Computed values

| compound | symmetry | system | functional | remark | relaxation energy in charge state +4, from the equilibrium geometry of charge state +3 [eV] | S (q = +4, from the q = +3 geometry) | effective phonon energy ħΩ in charge state +4, along the +4/+3 configuration coordinate [meV] | relaxation energy in charge state +3, from the equilibrium geometry of charge state +4 [eV] | S (q = +3, from the q = +4 geometry) | effective phonon energy ħΩ in charge state +3, along the +4/+3 configuration coordinate [meV] |
|---|---|---|---|---|---|---|---|---|---|---|
| monoclinic hafnium dioxide | P21/c, no. 14 | selenium-for-oxygen substitution, O site with 3 Hf ligands, mean bond length 2.08 Å, net spin moment 0 μB when the charge is +4 and 1 μB when it is +3, metastable geometry at charge +4 | HSE | it has rearranged away from the named sites; one charge is never the lowest (negative U); such values missed their lab check | 1.87 | 38 | 46 | 1.85 | 72 | 23 |